Crystal & System & Functional & Remark & Shift of the vacuum level by the adsorbate (relative to the adsorbate-free surface) [eV] \\
\hline
amorphous SiO2 surface with OH at an areal density of 4.1 nm⁻² & intact adsorbed H2O, coverage 0.69 × 10¹⁴ cm⁻² & r2SCAN on r2SCAN+rVV10 geometries & one small patch, and a learned potential made the glass; the surface is metastable, as it has a lower form & 0.26 \\
hydrogen-passivated Si(100)-2×1 surface with a single H on every dimer atom & reacted SF6 (split into F4S (with no bond to the surface) and 2 × F (on Si)), coverage 0.85 × 10¹⁴ cm⁻² & r2SCAN on r2SCAN+rVV10 geometries & other products may be lower & 0.37 \\
bare β-Si3N4(0001) & intact adsorbed CO, coverage 0.67 per nm² & r2SCAN on r2SCAN+rVV10 geometries & the surface is metastable, as it has a lower form & -0.05 \\
clean amorphous InGaZnO4 & intact adsorbed MoF6, coverage 0.86 × 10¹⁴ cm⁻² & r2SCAN on r2SCAN+rVV10 geometries & one small patch, and a learned potential made the glass; partly dissociated, with a bond stretched by over 18%; a bond of the surface opens & 0.38 \\
hydroxylated α-Al2O3(0001) (15.3 bridging OH/nm²) & adsorbed product of the step OH* + CF3COOH → O2CCF3* + H2O, coverage 0.73 × 10¹⁴ cm⁻² & r2SCAN on r2SCAN+rVV10 geometries & the product may have lower forms & 0.77 \\
hydroxylated monoclinic HfO2(-111) surface (2.3 terminal OH/nm², 2.3 bridging OH/nm²) & intact adsorbed SiMe3(OEt), coverage 0.76 × 10¹⁴ cm⁻² & r2SCAN on r2SCAN+rVV10 geometries & - & -0.64 \\